| formula | system | functional | remark | energy gained on bringing a Cu vacancy from far away to a neighbouring site [eV] |
|---|---|---|---|---|
| substitutional Ta on the Cu site in amorphous Cu50Ta50 | site-averaged | PBEsol on r2SCAN geometries | not checked against measurements; a learned potential made the glass; only 1 site gave a value; sites were chosen for an easy hop of the host's atom | -0.13 |
| Sb on Cu's site in amorphous Cu50Zr50 | mean over sites | r2SCAN | not checked against measurements; a learned potential made the glass; only 2 sites gave a value; sites were chosen for an easy hop of the host's atom | 0.42 |